{"formula": "LaPd2Si2", "sg": "I4/mmm", "xc": "r²SCAN + SOC", "remark": "not checked against measurements", "square of the intraband plasma energy along the a axis [eV²]": 20.2, "(ħω_p,c)² [eV²]": 39.8}
{"formula": "atomic F adsorbed on hydroxylated rutile SnO2(110), with 4.7 terminal OH and 4.7 bridging OH per nm²", "case": "coverage 0.78 per nm², reacted: HF (with H from the surface, unbound)", "xc": "rev-vdW-DF2//r²SCAN+rVV10", "remark": "not checked against measurements; depends on the slab's thickness; other products may be lower", "reaction energy for chemisorption from the gas, with reaction at the surface (negative = exothermic) [eV]": -1.36}
{"formula": "gas-phase negative ion formation via e⁻ + MnOCl → MnO⁻ + Cl", "xc": "PBE0-D3(BJ)//ωB97X-D3(BJ)", "remark": "not checked against measurements", "thermochemical threshold Eth(0 K) [eV]": 2.55}
{"formula": "gas-phase reaction H2O + Si(OCH3)(OSiH3)3 → CH3OH + Si(OH)(OSiH3)3", "case": "second reactant: a molecular model of a methoxy group; surface modeled: silica", "xc": "ωB97M-V//ωB97X-D3(BJ)", "Eckart tunnelling factor κ at 100 °C for the highest TS": 1.8, "Eckart tunnelling factor κ at 200 °C for the highest TS": 1.4, "Eckart tunnelling factor κ at 300 °C for the highest TS": 1.3, "Eckart tunnelling factor κ at 400 °C for the highest TS": 1.2}